{"formula": "monoclinic Mo3WSe4S4", "sg": "Cm, #8", "xc": "HSE06+D3(BJ)", "remark": "doubtful: it includes the strain energy of another functional's geometry", "energy of mixing ΔE_mix (reference states: Mo3WS8 and Mo3WSe8, both in space group Imm2) [meV/atom]": 0.753}